First-principles data

Crystal	System	Functional	Remark	Quadrupole coupling C_Q of ¹⁷O [MHz]	Field-gradient asymmetry η
amorphous InGaZnO4 of low density (5.24 g/cm³)	O atom (bonded to 1 In and 2 Ga; 3.10 Å from the defect) at interstitial H (charge -1; as H on metal; nearest metals Ga at 1.6 Å, Zn at 1.8 Å, Ga at 3.0 Å, Zn at 3.2 Å and Ga at 3.3 Å)	DFT (r2SCAN)	such values missed their lab check; a learned potential made the glass; usually not the lowest form at this charge	4.71	0.39